We ran B2GP-PLYP-D3(BJ)//ωB97X-D3(BJ) on gaseous RuF2 (name: ruthenium difluoride) (remark: not checked against measurements) and found that its vertical ionization energy is 10.59 eV, its adiabatic ionization energy is 10.40 eV, its vertical electron affinity is 1.92 eV, its adiabatic electron affinity is 2.00 eV and its anion vertical detachment energy is 2.10 eV.
We ran DFT-r2SCAN on an O atom (bonded to 3 Ga; 2.68 Å from the defect) at interstitial H (charge -1; as H on metal; nearest metals Ga at 1.5 Å, Ga at 2.9 Å, Ga at 2.9 Å, Ga at 3.0 Å and Ga at 3.0 Å) in amorphous Ga2O3 (a-Ga2O3) (remark: not checked against measurements; a learned potential made the glass; usually not the lowest form at this charge; includes a lasting rearrangement of the glass; without the cell's charged background, about 0.2 eV higher per unit of positive charge; with the core hole its sign may differ) and found that its initial-state O 1s binding-energy shift (relative to its element's mean in the defect-free film) is 0.03 eV and its initial-state O 1s binding-energy shift (relative to the same atom without the defect) is -0.06 eV.
When HN(CH3)2 adsorbed on Ru(10-11) is calculated with r²SCAN+rVV10//rev-vdW-DF2 (remark: the same calculation in rev-vdW-DF2 missed its lab check on binding energies), the harmonic free energy of adsorption at 10 Pa (200 °C) is -0.41 eV, the harmonic free energy of adsorption at 10 Pa (300 °C) is -0.16 eV and the harmonic free energy of adsorption at 10 Pa (400 °C) is 0.09 eV.
When the reaction N-H* + MoCl5 → N-MoCl4* + HCl at a full inhibitor layer of butylamine (bound by BuNH2 → C4H11N*; 1.7 per nm²) on amorphous Si3N4 with 4.3 NH2 and 4.3 NH per nm² (1.16 nm² cell) is calculated with optB88-vdW//r²SCAN+rVV10 (remark: not checked against measurements; its edge-sharing tetrahedra may be unusually reactive; one patch of a glass that a learned potential made; the separated products may be too high; the slab has a lower form), the reaction energy (from the separated reactants to the separated products) is -1.35 eV.
When the mean line of the regular Hf atoms inside the amorphous HfO2 in a stack of amorphous HfO2 on amorphous SiO2 is calculated with PBEsol ΔSCF on HSE06 geometries (remark: one small model of the interface), the difference of the Hf 4f binding energy from that of gaseous HfF4 (the solid's counted from the valence band maximum of amorphous HfO2, and the gas's from the vacuum level) is -10.43 eV.
We ran DFT-HSE06 on an N vacancy near the heterointerface of Al0.5Ga0.5N grown pseudomorphically on GaN(0001) (1.0 Å into the Al0.5Ga0.5N from interface 1, the Ga-face (0001) of GaN against Al0.5Ga0.5N, site bonded to 1 Al + 3 Ga) (remark: one site in one model; a metastable level; this method missed its lab check) and found that its transition level above valence band of Al0.5Ga0.5N (+2/+1) is 0.77 eV and its transition level below conduction band of Al0.5Ga0.5N (+2/+1) is 3.38 eV.
When gaseous IF3 (name: iodine trifluoride) is calculated with ωB97M-V//ωB97X-D3(BJ), the change in the cation's energy on relaxing from the neutral's geometry is -0.20 eV and the change in the anion's energy on relaxing from the neutral's geometry is -1.28 eV.
We ran DFT-r2SCAN on Pb_{Zr} in monoclinic zirconium oxide (charge 0, atom: O with 1 Pb at 2.17 Å and 3 Zr at 2.18 to 2.27 Å, 2.2 Å from the defect) and found that its Bader charge of O (ground state) is -1.27 e and its change in the Bader charge of O (from the perfect crystal) is 0.09 e.
When the reaction O-H* + SiH2(NEt2)2 → O-SiH2(NEt2)* + HNEt2 (SiH2(NEt2)2 = bis(diethylamino)silane) on amorphous SiO2 with 4.1 OH per 100 Å² of surface (at a gas pressure of 10 Pa, in a 1.45 nm² simulation cell) is calculated with transition-state theory on HSE06-D3(BJ)//r²SCAN+rVV10 (remark: not checked against measurements; one patch of a glass that a learned potential made; the reference surface relaxed to a lower form; the slab has a lower form), the log10 of the rate constant of desorption of the gaseous product in s⁻¹ (250 °C) is 12.6.
We ran harmonic transition-state theory on r²SCAN+rVV10//rev-vdW-DF2 on Ta(CH3O)(NH)* dissociation into Ta(CH3O)* + NH* on the nitrogen-terminated (10-11) surface of ε-TaN (remark: the same calculation in rev-vdW-DF2 missed its lab check on barriers; the saddle has no imaginary mode on a rigid slab) and found that its log10 of the forward rate constant in s⁻¹ (200 °C) is 3.6, its log10 of the forward rate constant in s⁻¹ (300 °C) is 5.2, its log10 of the forward rate constant in s⁻¹ (400 °C) is 6.3 and its log10 of the backward rate constant in s⁻¹ (300 °C, per site at unit coverages) is 7.4.
We ran r²SCAN on HSE06 geometries on Y_{i} in elemental silicon (Si) (charge 0, spin 3/2, about Td symmetry, nucleus: Si with 4 Si at 2.35 Å, 5.97 Å from the atom with the most spin, mean of 12 alike) (remark: the ground state is unsure; probably depends on the cell's size) and found that its net spin on the atom (in its Voronoi cell) is 0.010 electrons.
When the gas-phase dissociative electron attachment e⁻ + Ti(OH)4 → Ti(OH)3 + OH⁻ is calculated with r²SCAN-D4//ωB97X-D3(BJ) (remark: not checked against measurements), the thermochemical threshold energy at 0 K is 3.05 eV.
When the (H_{i} + Vac_{Ga}) complex in gallium(III) arsenide (GaAs) (charge 0, spin 1, about Cs symmetry, nucleus: Ga with 4 As at 2.45 to 2.47 Å, 2.45 Å from the atom with the most spin, mean of 2 alike) is calculated with r²SCAN on HSE06 geometries (remark: the ground state is unsure; rough, as it's sensitive to the k-mesh; the isotropic part lacks core polarization; in a test radical the isotropic part was over 25% off the all-electron value), the isotropic ⁶⁹Ga hyperfine coupling a is -14.4 MHz and the axial ⁶⁹Ga hyperfine coupling b (A∥ = a + 2b) is 3.12 MHz.
When Cl on Al's site in AuAl2 in Fm-3m is calculated with r²SCAN + defect scattering theory (remark: not checked against measurements; spin-orbit coupling would change it), the residual resistivity in the dilute limit is 15.7 μΩ cm per at.%.
We ran r²SCAN-D4/SMD//B3LYP-D4 with 12 explicit outer waters on the aqueous half-reaction [Pd(OH)2(H2O)4]²⁺ + 2 e⁻ ⇌ [Pd(OH)2(H2O)2] + 2 H2O (remark: the method's mean absolute error on like measurements is 0.30 V; a structure keeps a stray imaginary mode) and found that its standard reduction potential vs SHE is 1.06 V.
We ran PBEsol on rescaled r²SCAN geometries on a freestanding 0.91 nm thick membrane with (010) surface orientation, made of titanium monosilicide (TiSi) in Pnma, no. 62 (5-layer slab at 300 K, current in the [001] direction) (remark: not checked against measurements; very sensitive to the Fermi level) and found that its ballistic conductance per width is 2.10 G₀/nm, its ballistic conductance per cross-sectional area is 0.180 ×10¹⁵ S/m², its ratio to the bulk's ballistic conductance per area is 0.734 and its ratio to the bulk's conductivity (at the same constant relaxation time) is 0.385.
We ran DFT-r2SCAN on C replacing Si at a stacking fault with (001) fault plane in titanium disilicide (TiSi2) in Fddd, no. 70 (R = 1/4[110], b < a < c setting) (remark: not checked against measurements; a lower structure may be missing) and found that its segregation energy (on the site nearest the fault plane, negative if bound) is -0.670 eV.
When Au migration by the vacancy mechanism in NiAl in Pm-3m (on Ni's site, paired with a vacancy of Ni) is calculated with DFT-r2SCAN, the magnetic moment of Au (at the transition state) is 0.0 μB, the relaxation volume (at the transition state) is 12.1 Å³, the shortest Au-Al distance (at the transition state) is 2.55 Å and the shortest Au-Ni distance (at the transition state) is 2.78 Å.
We ran r²SCAN+rVV10 on a freestanding (001)-oriented film of θ-phase Al2O3 (C2/m, 6 cation layers thick) (11.8 x 2.9 x 5.6 Å reference cell for hkl, uncovered surfaces) (remark: not checked against measurements; it may have no barrier to the lower form; only metastable) and found that its effective coordination number in cation layer 1 (counted from the surface, mean of both faces) is 3.9, its effective coordination number in cation layer 2 (counted from the surface, mean of both faces) is 4.4 and its effective coordination number in cation layer 3 (counted from the surface, mean of both faces) is 4.9.
We ran r²SCAN+SOC + Boltzmann transport with a constant mean free path on HfCo6Ge6 in P6/mmm, no. 191 (at the r2SCAN equilibrium geometry) (remark: the same calculation in r2SCAN missed its lab check; so anisotropic that a polycrystal's value can lie far from the mean) and found that its ordinary weak-field Hall coefficient at 295 K (negative if electron-like) (field along a) is 0.471 ×10⁻¹⁰ m³/C, its ordinary weak-field Hall coefficient at 295 K (negative if electron-like) (field along c) is 5.07 ×10⁻¹⁰ m³/C and its ordinary weak-field Hall coefficient at 295 K (negative if electron-like) (averaged over directions) is 2.00 ×10⁻¹⁰ m³/C.
When strontium-doped HfO2 in the polar Pca2_1 phase, Sr on 6.25% of cation sites with compensating V_O on 3.12% of O sites ((001) film, -2% biaxial strain, one Hf30Sr2O62 SQS) is calculated with DFT-PBEsol (remark: not checked against measurements), the lattice constant a is 5.149 Å, the lattice constant b is 4.922 Å and the lattice constant c is 5.163 Å.
We ran DFT-HSE06 on Y on Al's site in wurtzite AlN in P63mc (in its lowest form at each charge) (remark: a charge isn't stable at this strain; not checked against measurements) and found that its change in formation energy at +2% biaxial strain in the (001) plane (charge +1, Fermi level at the valence band top) is -402 meV.
We ran DFT-r2SCAN on Ta5B6 in Cmmm, no. 65 (after r2SCAN structural relaxation, unit cell with a < c < b) and found that its ballistic conductance per area (across the (001) plane) is 0.565 ×10¹⁵ S/m², its ballistic conductance per area (across the (100) plane) is 0.609 ×10¹⁵ S/m², its ballistic conductance per area (across the (010) plane) is 0.555 ×10¹⁵ S/m², its ballistic conductance per area (across the (110) plane) is 0.611 ×10¹⁵ S/m², its ballistic conductance per area (across the (101) plane) is 0.574 ×10¹⁵ S/m² and its ballistic conductance per area (across the (011) plane) is 0.564 ×10¹⁵ S/m².
We ran HSE06 ΔSCF on r²SCAN+rVV10 geometries on a surface Hf atom (bonded to 6 O, and to Cl of the adsorbate; 1.6 Å below the adsorbate-free surface's top heavy atom; one of 2 alike) beside the adsorbed product of the step O-H* + Si(nPr)Cl3 → O-Si(nPr)Cl2* + HCl on hydroxylated monoclinic HfO2(-111) surface (2.3 terminal OH/nm², 2.3 bridging OH/nm²) (coverage 0.76 × 10¹⁴ cm⁻²) (remark: its lab check passed, but had no case like this; its calibration, in a metal, may not carry over; the product may have lower forms; less sure for a transition metal in a compound) and found that its core-level Hf 4f7/2 binding energy (from the vacuum level of the adsorbate-free surface, calibrated to one measured line) is 21.55 eV.